Calculated properties

Formula & Space group & System & Theory & Remark & Result \\
\hline
Mg-Zr codoped zincblende GaN with 16.7% and 16.7% of the cations replaced, respectively & - & stress-free, one quasi-random Ga32Mg8Zr8N48 cell & LDA & not checked against measurements & lattice constant a 4.569 angstrom \\
OH-terminated bixbyite In$_{2}$O$_{3}$(111) with a bridging OH density of 3.4 nm⁻² & - & C atom (in C6H6N; bonded to H and 2 C; one of 5 alike) of the adsorbed product of the step OH* + aniline → NHPh* + H2O, coverage 0.56 per nm² & r2SCAN ΔSCF on r2SCAN+rVV10 geometries & not checked against measurements; the product may have lower forms & core-level C 1s binding-energy shift (relative to C bonded to H and 2 C in gaseous aniline, 1.39 and 1.40 Å from its heavy neighbours) -1.32 eV; initial-state part of the C 1s shift (relative to C bonded to H and 2 C in gaseous aniline, 1.39 and 1.40 Å from its heavy neighbours) 0.15 eV; final-state (screening) part of the C 1s shift (relative to C bonded to H and 2 C in gaseous aniline, 1.39 and 1.40 Å from its heavy neighbours) -1.47 eV \\
diamond (C) & - & complex formed by H in an interstitial position and a vacancy, charge -2, spin 1/2, about Cs symmetry, nucleus: H with 1 C at 1.10 Å, part of the defect, 1.96 Å from the atom with the most spin & PBEsol on HSE06 geometries & - & isotropic hyperfine constant a of the ¹H nucleus -0.10 MHz; ¹H dipolar hyperfine coupling T (A∥ = a$_{iso}$ + 2T) -6.51 MHz; spin-up minus spin-down electron count in the atom's Voronoi cell 0.048 electrons \\
beta-Si$_{3}$N$_{4}$ & - & complex formed by a P atom occupying a Si lattice site and a C atom occupying a Si lattice site, charge 0, spin 1/2, about C1 symmetry, nucleus: Si with 4 N at 1.72 to 1.76 Å, 2.73 Å from the atom with the most spin & PBEsol on HSE06 geometries & - & spin-up minus spin-down electron count in the atom's Voronoi cell 0.015 electrons \\
the gas-phase dissociation SbCl3(PH3)⁻ (in loosely held pieces) → SbCl2(PH3)⁻ + Cl & - & - & ωB97M-V//ωB97X-D3(BJ) & not checked against measurements & E$_{diss}$ at 0 K 3.31 eV \\
interstitial H near the interface of amorphous Al2O3 on amorphous InGaZnO4 & - & 4.7 Å into the amorphous InGaZnO4 from interface 1, bonded to 1 O at charge +1, bonded to 1 In + 1 Zn at charge -1 & HISS & one site in one model; shallow levels aren't counted; includes a wider rearrangement of the stack & stable charge state q for any E$_{F}$ in the a-InGaZnO$_{4}$ gap 1 e \\
Ta & Im-3m & Te on Ta's site at the coherent twin boundary on (112), after sliding sideways from the ideal structure & PBEsol on r2SCAN geometries & not checked against measurements; the reference site may not be converged & E$_{seg}$ at the site nearest the fault plane, negative for binding -0.172 eV \\
glassy InGaZnO$_{4}$ & - & In atom (with a share of the trapped electrons; neighbours O at 2.15, 2.18, 2.25 and 2.29 Å; nearest metal In at 2.82 Å; 4.57 Å from the defect) at interstitial H (charge -1; as a hydroxyl; nearest metals In at 2.5 Å, In at 2.5 Å, In at 2.6 Å, Zn at 2.9 Å and Ga at 3.1 Å) & r2SCAN & a learned potential made the glass; metals trap two of the electrons, and in HSE06 such forms are almost never as stable as charge +1; includes a lasting rearrangement of the glass & increase in s-electron count within the atomic sphere relative to the same atom without the defect 0.06 \\
the aqueous equilibrium [Zr(OH)4(H2O)2] + H2NSO3⁻ + H⁺ ⇌ [Zr(H2NSO3)(OH)3(H2O)3] & - & ligand, in any protonation state: sulfamate & r2SCAN-D4/SMD//B3LYP-D4 with 12 explicit outer waters & not checked against measurements, and ωB97M-V/SMD's mean absolute error on binding constants is 1.8 log units & log10 equilibrium constant (25 °C) 4.7 \\
Si & - & substitutional Fe atom, charge 0, spin 2, about Cs symmetry, nucleus: Si with 3 Si at 2.34 to 2.35 Å and 1 Fe at 2.39 Å, 2.39 Å from the atom with the most spin & DD-PBE0 on HSE06 geometries & - & spin-up minus spin-down electron count in the atom's Voronoi cell 0.137 electrons \\
alpha-GeTe & R3m & W on Ge's site, with the pure elements as reservoirs & rev-vdW-DF2 with HSE06 band edges & not checked against measurements & energy of defect formation with the Fermi level at the gap centre 2.81 eV; ground-state defect charge for E$_{F}$ − E$_{V}$ = E$_{g}$/2 1 e \\
a-In-Ga-Zn-O (In:Ga:Zn = 2:1:2) containing an O_i defect & - & at a site where it rests at charge 0 as a peroxide ion, with O bonded to Ga at 2.05 Å, In at 2.24 Å, and O bonded to Ga at 1.91 Å, In at 2.21 Å, Fermi level at the conduction band minimum, against ½O2 & HSE06 & a learned potential made the glass; not checked against measurements, and a related check on crystals missed; one site in one model & E$_{f}$ (q = 0) 1.06 eV; E$_{f}$ (q = -2) -0.35 eV \\
the gas-phase reaction GaH2(iBu) → GaH3 + Me2C=CH2 & - & - & PBE0-D3(BJ) & not checked against measurements & ΔH(298 K) of reaction 102.6 kJ/mol; ΔrS(298 K, 1 bar) 144 J/(mol K) \\
HfSiO4 & I41/amd & interstitial C & r2SCAN with HSE06 band edges & a lower state may be missing & highest thermodynamically stable charge state 4 e; lowest stable defect charge state -2 e \\
breaking of the B-O bond in a cluster model of B$_{2}$O$_{3}$, B(OH)$_{2}$-OB(OH)$_{2}$, on reaction with H$_{3}$PO$_{4}$ in the aqueous phase & - & 3 further explicit waters, etchant at 1 mol/L, associative path & ωB97M-V/C-PCM//B3LYP-D4 & this method missed its lab check; the change with temperature is unreliable & lg(k/s⁻¹) per bond from Eyring theory at 80 °C and c(etchant) = 1 mol/L 4.5; lg(k/s⁻¹) per bond from Eyring theory at 160 °C and c(etchant) = 1 mol/L 4.0 \\
(101)-oriented α-cristobalite SiO$_{2}$ capped with 4.9 NH$_{2}$ per nm² of surface & - & reaction NH2* + BuSH → SBu* + NH3 (BuSH = butanethiol), 1.63 nm² cell, gas at 10 Pa & transition-state theory on optB88-vdW//r2SCAN+rVV10 & r2SCAN+rVV10 missed its lab check on sticking probabilities; a higher saddle may lie on the way; the slab has a lower form; the surface is metastable, as it has a lower form & lg(r$_{net}$ / s⁻¹) per site, competing pathways excluded, T = 150 °C -6.2; lg(r$_{net}$ / s⁻¹) per site, competing pathways excluded, T = 250 °C -5.5; lg(r$_{net}$ / s⁻¹) per site, competing pathways excluded, T = 350 °C -4.9; lg(r$_{net}$ / s⁻¹) per site, competing pathways excluded, T = 450 °C -4.5 \\
V3PN & Cmcm & - & PBEsol & not checked against measurements & ballistic-limit conductance per cross-sectional area, current crossing the (001) plane 0.790 ×10¹⁵ S/m²; ballistic-limit conductance per cross-sectional area, current crossing the (100) plane 0.771 ×10¹⁵ S/m²; ballistic-limit conductance per cross-sectional area, current crossing the (010) plane 0.548 ×10¹⁵ S/m²; ballistic-limit conductance per cross-sectional area, current crossing the (110) plane 0.752 ×10¹⁵ S/m²; ballistic-limit conductance per cross-sectional area, current crossing the (101) plane 0.798 ×10¹⁵ S/m²; ballistic-limit conductance per cross-sectional area, current crossing the (011) plane 0.722 ×10¹⁵ S/m² \\
gas-phase dissociative ionization e⁻ + HfF4(NMe3) → HfF3(NMe3) + F⁺ + 2 e⁻ & - & - & ωB97M-V//ωB97X-D3(BJ) & not checked against measurements & thermochemical threshold at 0 K 24.52 eV \\
cubic N1 Ti1 & No. 225 & free-standing wire, 0.98 nm across and running along [110],, 24 atoms per repeat, as Ti12N12, 300 K, current along the wire & r2SCAN & not checked against measurements; a lower magnetic state may have been missed; magnetic here, unlike the bulk, perhaps spuriously; very sensitive to the Fermi level & ballistic conductance 3.97 G₀; ballistic Landauer conductance per cross-sectional area G/A 0.404 ×10¹⁵ S/m²; bulk-normalized ballistic conductance per area 0.322; σ/σ$_{bulk}$ in the constant relaxation time approximation with τ = τ$_{bulk}$ 0.151; ballistic conductance fraction max(G↑, G↓)/(G↑ + G↓) 51 % \\
Ge-doped wurtzite Al$_{0.67}$Sc$_{0.33}$N with Ge on 12.5% of cation sites and charge-compensating vacancies on 4.17% of cation sites & - & stress-free, one quasi-random Al24Sc16Ge6N48 cell, single domain & PBEsol & not checked against measurements & elastic constant C$_{11}$ 260 GPa; elastic constant C$_{12}$ 130 GPa; elastic constant C$_{13}$ 108 GPa; elastic constant C$_{33}$ 186 GPa; elastic constant C$_{44}$ 85 GPa \\
HfN & Fm-3m & randomly placed H atoms on N sites, 2.9 per 100 lattice sites, or 6% of the N sites & PBEsol & - & typical spacing from one hydrogen atom to the closest other hydrogen atom 4.74 angstrom; typical shortest H–N distance for each H atom 3.17 angstrom; typical shortest H–Hf distance for each H atom 2.24 angstrom; typical spacing from one nitrogen atom to the closest other nitrogen atom 3.15 angstrom; typical shortest N–Hf distance for each N atom 2.23 angstrom; typical spacing from one hafnium atom to the closest other hafnium atom 3.15 angstrom \\
substitutional ruthenium on an tantalum site in a-Ta$_{4}$N$_{5}$ & - & mean over sites & RPBE on r2SCAN geometries & not checked against measurements; a learned potential made the glass & E$_{sub}$ with μ_Ru and μ_Ta set to the bulk elements 2.02 eV \\
CH3NCH2CH2N adsorbed on Al/Ni-terminated NiAl(110) & - & - & optB88-vdW//rev-vdW-DF2 & the same calculation in rev-vdW-DF2 missed its lab check & formation energy relative to CH$_{4}$(g), NH$_{3}$(g) and H$_{2}$(g) 2.39 eV \\
short-circuited Ru(0001)/Hf$_{0.5}$Zr$_{0.5}$O$_{2}$(111)/Ru(0001) capacitor with a polar Pca2_1 film & - & 6 cation planes thick, ordered alloy, hcp Ru strained to fit the film, abrupt single-domain model, polarization counted from cubic fluorite, polarized from bottom to top, with one O vacancy just above cation plane 4 from the bottom (by its place in the cubic fluorite), on a site that is threefold in the bulk, one per 45 Å², neutral cell, planes counted from the interface that the polarization points away from & r2SCAN+rVV10 & not checked against measurements & out-of-plane polar cation–anion displacement in cation layer 1 0.12 angstrom; out-of-plane polar cation–anion displacement in cation layer 2 0.15 angstrom; out-of-plane polar cation–anion displacement in cation layer 3 0.15 angstrom; out-of-plane polar cation–anion displacement in cation layer 4 0.16 angstrom; out-of-plane polar cation–anion displacement in cation layer 5 0.25 angstrom; out-of-plane polar cation–anion displacement in cation layer 6 0.31 angstrom \\
cubic Co1 Si2 & No. 225 & Mo in an interstitial position & RPBE & not checked against measurements & relative formation energy of Mo (most stable site = 0) under extreme Co-rich conditions, at which a native defect forms at no energy cost 0.00 eV; relative formation energy of Mo (most stable site = 0) under extreme Si-rich conditions, at which a native defect forms at no energy cost 0.00 eV; E$_{f}$ − E$_{f}$,min for Mo sites at mid-range chemical potentials 0.00 eV \\
wurtzite AlN & P63mc & O on N's site next to a vacancy of Al, charge 0, spin 1, about Cs symmetry, nucleus: Al with 4 N at 1.82 to 1.92 Å, 3.14 Å from the atom with the most spin, mean of 2 alike & r2SCAN on HSE06 geometries & - & e²qQ/h of ²⁷Al -6.20 MHz; spin-up minus spin-down electron count in the atom's Voronoi cell -0.003 electrons \\
wurtzite AlN with Gd on 33.3% of the cation sites & - & (0001) film at -3% biaxial strain, one quasi-random Al32Gd16N48 cell, uniform polarization reversal through the layered hexagonal structure & r2SCAN+rVV10 & - & half of the polarisation reversal 2P_s along the c-axis 124.4 μC/cm²; mean anion displacement between the two polarization states, relative to the cations 1.327 angstrom; mean effective charge of an anion over its switching displacement -2.88 e \\
S substituting for Si at the coincidence interface of B20 CoSi(001) with two sheets of graphene & - & substituting on the most open Si site, one solute atom per 0.77 nm², matched at 4:15 surface cells, rotated by 15°, graphene strained by 0.8% and -3% & r2SCAN+rVV10 & not checked against measurements; an idealized interface, with no sites tried inside the graphene; may not be fully relaxed; the host has moments that may be an artifact; the interface was relaxed in a higher electronic state & segregation energy from substitutional solution in the CoSi bulk (negative when the solute is bound) -2.37 eV \\
scission of chemisorbed Ti(CH$_{2}$) into adsorbed Ti and adsorbed CH$_{2}$ on Al-terminated Al$_{3}$Ti(110) & - & - & rev-vdW-DF2 & this method puts whole depositions too far uphill; the program warned about an electronic state & ΔE$_{rxn}$ (species adsorbed separately) 0.60 eV \\
anatase TiO2 & I41/amd & Mn migration by the interstitial mechanism, path: the lowest for long-range travel, charge +3 & HSE06 & the supercell may bias an open shell's anisotropy; not checked against measurements & lowest principal value of the elastic dipole difference, saddle point minus orientation-averaged ground state (positive = expansive) -6.1 eV; second-largest eigenvalue of the migration dipole tensor P$_{sad}$ − ⟨P$_{gs}$⟩, ground state averaged over its orientations, positive sign for dilation 3.1 eV; largest principal value of the saddle-point elastic dipole tensor relative to the orientationally averaged ground-state dipole tensor (positive for lattice expansion) 5.9 eV \\
gas-phase dissociative electron attachment e⁻ + ZnCl(Me-amd) → ZnCl + Me-amd⁻ & - & Me-amd: N,N'-dimethylacetamidinato & r2SCAN-D4//ωB97X-D3(BJ) & not checked against measurements & thermochemical threshold at 0 K 1.94 eV \\
reaction AlH3(N(CH3)3)* → AlH2(N(CH3)3)* + H* on Ir(111) precovered with 11.6 F per nm² & - & 1.03 nm² cell & RPBE//rev-vdW-DF2 & it may split as it lands; the saddle has no imaginary mode on a rigid slab & forward activation barrier from the adsorbed reactant 0.14 eV \\